r²SCAN molecular dynamics predicts that one impact of a neutral 5 eV O atom on rearranged form of amorphous SiO2 with F (incident along the normal, on a line that passes 0.56 Å from F 1.4 Å below the top and 0.92 Å from Si 2.3 Å below the top, slab at 0 K) (remark: not checked against measurements; one trajectory, not a mean; a learned potential made the glass) has a relaxed depth of the O that stays, relative to the highest host atom, positive downward of 0.9 angstrom, a number of slab bonds broken and not re-formed between the remaining atoms after relaxation of 1 and a number of bonds newly made in the slab between the atoms left, after relaxation of 0.00.